Simulation summary

O vacancy with added H and OH near the interface of Si4O5N2 on Si(001), d_int = 0.3 Å (in a-Si4O5N2, from interface #1) | HSE06 (remark: one site in one model; a lower structure may be missing; its depth differs with its charge; not checked against measurements) | binding energy (positive if bound) relative to a free H atom and a free OH radical (charge 0 before and after): 6.72 eV | binding energy (positive if bound) relative to a free H atom and a free OH radical (Fermi level at the VBM of Si): 6.72 eV | binding energy (positive if bound) relative to a free H atom and a free OH radical (Fermi level at mid-gap of Si): 6.72 eV | binding energy (positive if bound) relative to a free H atom and a free OH radical (Fermi level at the CBM of Si): 6.72 eV